DFT results

| Crystal | Space group | Case | Theory | Remark | Quadrupole coupling eQVzz/h of ⁹¹Zr [MHz] |
|---|---|---|---|---|---|
| monoclinic ZrO2 | P21/c | F on O's site, charge 0, spin 1/2, on the O site with 3 Zr at a mean 2.09 Å, about C1 symmetry, nucleus: Zr with 6 O at 2.09 to 2.29 Å and 1 F at 2.22 Å, with the most spin | PBEsol on HSE06 geometries | not checked against measurements | -23.3 |